Simulation summary

Calculations on ordered InSe0.5S0.5 (space group No. 10) with optPBE-vdW yield a hole mass (harmonic mean over directions) of 0.320 m_e.
Calculations on Ge2Bi3SbTe8 (space group No. 6) with rev-vdW-DF2 yield a hole mass (harmonic mean over directions) of 0.084 m_e and an energy of mixing from GeBi2Te4 and GeSb2Te4 in the R-3m structure of 0.524 meV/atom.
Calculations on the rubidium lithium palladium fluoride RbLiPdF6 (space group No. 149) with r2SCAN (remark: doubtful) yield a hole mass (harmonic mean over directions) of 6.796 m_e.
Calculations on Mg3Zn3S5Se (space group No. 1) with PBEsol yield a hole mass (harmonic mean over directions) of 0.511 m_e and an energy of mixing from Zn6S5Se and Mg6S5Se in the R3 structure of 9.232 meV/atom.
With PBEsol, we obtain for SrAs2Se3S (space group P1) (remark: doubtful) a hole mass (harmonic mean over directions) of 0.854 m_e.
With r2SCAN, we obtain for PbCd3SSe3 (space group No. 25) a hole mass (harmonic mean over directions) of 0.861 m_e.
Calculations on a sheet of MgGeF4 (space group P1) (2 layers) with LDA yield a hole mass (harmonic mean over directions) of 2.527 m_e.
Calculations on the barium vanadium fluoride BaVF6 (space group No. 166) with r2SCAN (remark: doubtful) yield a hole mass (harmonic mean over directions) of 8.386 m_e.
With PBEsol+D3(BJ), we obtain for ordered K1.5Rb0.5Al2As2O (space group No. 1) (remark: doubtful) a hole mass (harmonic mean over directions) of 0.408 m_e.
With r2SCAN+D3(BJ), we obtain for CdAt2 (space group No. 164) a hole mass (harmonic mean over directions) of 0.557 m_e.
Calculations on the lithium aluminum gallium oxide Li3AlGa2O6 (space group No. 12) with AK13 (remark: doubtful) yield a hole mass (harmonic mean over directions) of 2.078 m_e.
Calculations on CuAlSTe (space group No. 9) with vdW-DF-cx yield a hole mass (harmonic mean over directions) of 0.382 m_e.